First-principles data

formula & space group & system & method & remark & result \\
\hline
Bi$_2$SnBa$_2$(100) & No. 127 & 21.0 Å film & HSE06 & doubtful: it includes the strain energy of another functional's geometry & specific surface energy 0.28 J m⁻² \\
AlFe$_2$Mn & No. 216 & - & r2SCAN & - & N(E) within ~0.4 eV of E$_F$ 0.903 states/eV per atom; spin polarisation near the Fermi level -0.44 %; largest atomic spin magnetic moment 3.241 Bohr magnetons \\
MnZn2N3 & Cmc21 & (100) surface, 9.4 Å film & HSE06 & not the ground state; doubtful & E$_{vac}$ − E$_{CBM}$ 4.22 eV \\
AlTi$_6$As$_2$ & No. 157 & neutral titanium vacancy (11-fold site), 27-atom cell & r²SCAN-L & doubtful: a label or description may not fit the structure that was computed & N(E) within ~0.4 eV of E$_F$ 0.829 states/eV per atom \\